Simulation summary

Compound	Symmetry	System	Theory	Remark	Result
gaseous NO3	-	name: the neutral radical of the nitrato ligand	ωB97X-D3(BJ)	-	min. signed Hirshfeld charge on one O atom -0.13 e; Hirshfeld charge of the most positive oxygen atom -0.07 e; Hirshfeld atomic charge of N 0.28 e; minimum Hirshfeld spin population on any O atom 0.05; highest O Hirshfeld spin population 0.47; unpaired spin population on nitrogen from Hirshfeld analysis 0.01
silicon	-	substitutional Ir, RTA solution at 300 K, charge-neutral centers with 1 unpaired electron, N<sub>def</sub> = 1×10^20 cm^-3	r²SCAN + T-matrix and Boltzmann transport	this method missed its lab check; leaves out scattering by the defect's spin or reorientation; rough, as its electronic state depends on the k-points	frequency below which phonons carry 50% of the heat 3.9 THz; MFP at the 50% point of the phonon thermal conductivity accumulation function 63 nm
polar orthorhombic HfO<sub>2</sub> (Pca2₁) with N on 3.12% of anion sites, charge-compensated by vacancies on 1.56% of O sites	-	(001)-oriented film, +2% biaxial strain, Hf<sub>32</sub>O<sub>61</sub>N<sub>2</sub> supercell	r²SCAN+rVV10	not checked against measurements	a lattice parameter 5.332 Å; b lattice parameter 5.120 Å; unit-cell dimension along the c axis 5.005 Å
interstitial H near the interface of monoclinic HfO2(001) on amorphous SiO2	-	5.6 Å into the monoclinic HfO2 from interface 2, bonded to 1 O at charge +1, bonded to 3 Hf at charge -1	TASK	one site in one model; a metastable level in HSE06; the H stays a proton, with its electrons on the stack's own atoms; the same calculation in HSE06 missed its lab check	E<sub>t</sub> − E<sub>V</sub> (+1/0, m-HfO<sub>2</sub>) 5.17 eV
Si(001)-(2×1) with H on the surrounding sites and one subsurface P atom right under the reaction site	-	reaction SiHCl3(g) → SiHCl2* + Cl* (dissociative adsorption) at the two atoms of one dimer (bare Si and bare Si), periodic surface cell, 2.36 nm²	HSE06-D3(BJ)//r²SCAN+rVV10	not checked against measurements	energy of adsorption before reaction, with negative values for bound states -0.57 eV
disordered RuO<sub>2</sub> layer on Ru(0001), with 3.8 OH per nm² (a model of ruthenium's native oxide)	-	(dimethylamino)trimethylsilane adsorbed, simulation cell cross-section 1.57 nm²	r²SCAN+rVV10	includes a change of the surface's moments; includes a rearrangement of the surface; one patch of a glass that a learned potential made	d(N_ads–Ru_surf), shortest 2.16 Å; maximum relative elongation of the molecule's Si–N bonds on adsorption 7 %; net molecular charge in the adsorbed state (Bader partitioning) 0.31 e
hydroxylated α-cristobalite SiO<sub>2</sub>(101) (single silanols, 4.9 OH/nm²)	-	Al atom (bonded to H and 2 C, and to O of the surface) of intact adsorbed AlHMe2, at a coverage of 0.61/nm²	r²SCAN+rVV10	-	bonded Al–H distance 1.65 Å; min. Al-C bond distance 1.95 Å; longest Al-C bond distance 1.96 Å; adsorbate–substrate bond distance d(Al–O) 1.97 Å; vertical position with respect to the top non-H surface atom prior to adsorption 1.5 Å
polar orthorhombic (Pca21) HfO2 with Ca on 3.12% of the cation sites and compensating vacancies on 1.56% of the O sites	-	(001) film at -3% biaxial strain, one quasi-random Hf31CaO63 cell, single domain, axis 1 the long one and 3 along the polarization as counted from fluorite	r²SCAN	not checked against measurements	elastic modulus C11 472 GPa; elastic modulus C22 406 GPa; elastic modulus C33 444 GPa; elastic modulus C23 163 GPa; elastic modulus C13 151 GPa; elastic modulus C12 217 GPa
polar Pca2₁ HfO<sub>2</sub> with cation-site Sc and anion-site H fractions of 3.12% and 1.56% respectively	-	0 GPa, Hf<sub>31</sub>ScO<sub>63</sub>H quasirandom supercell, single configuration	HSE	not checked against measurements	average high-frequency dielectric constant ε<sub>∞</sub> 4.42
adsorbed SiI<sub>2</sub> on Si-terminated Mo<sub>5</sub>Si<sub>3</sub>(110)	-	-	r²SCAN+rVV10//rev-vdW-DF2	the same calculation in rev-vdW-DF2 missed its lab check	adsorption energy (negative values indicate binding) -3.13 eV; E<sub>form</sub> (ref. HI(g), SiH<sub>4</sub>(g), H<sub>2</sub>(g)) -2.94 eV
gaseous HfF4(C2H4)⁺	-	doublet, in loosely held pieces, cation of: (ethylene)tetrafluorohafnium	ωB97X-D3(BJ)	-	shortest Hf–F interatomic distance 1.884 Å; shortest Hf–C interatomic distance 4.096 Å
polar Pca2₁ phase of HfO<sub>2</sub> with 25 cat.% Ce	-	zero external stress, single Hf<sub>24</sub>Ce<sub>8</sub>O<sub>64</sub> SQS cell, lowest-lying free (unconstrained) switching path found, 32-f.u. cell	HSE06 on r²SCAN+rVV10 geometries	-	calculated E<sub>g</sub> (at the transition state) 3.80 eV
tungsten	No. 229	substitutional Hf	LAK + defect scattering theory	spin-orbit coupling would change it	specific residual resistivity (dilute limit) 2.69 μΩ cm per at.%
reaction CH3C* → CH3* + C* on Sc/Si-terminated ScSi(010) (axes c < a < b)	-	-	rev-vdW-DF2	-	stretched C–C distance of the dissociating bond in the transition state 2.22 Å; transition-state imaginary-mode wavenumber with immobile slab atoms, sign dropped 432 cm-1; q<sub>ads</sub>(TS), net Bader charge -2.20 e; ZPE(TS) − ZPE(reactant state) -0.11 eV
disilicon dinitride oxide	No. 36	Al replacing Si	r²SCAN	-	distance between Al and its nearest neighbor O in the 0 charge state 1.69 Å; Al dopant offset from the lattice site at q = 0 0.14 Å
gaseous SnFBr3	-	name: tribromofluorotin	ωB97X-D3(BJ)	-	Hirshfeld atomic charge of Sn 0.55 e; Hirshfeld atomic charge of F -0.28 e; partial charge per Br atom (Hirshfeld) -0.09 e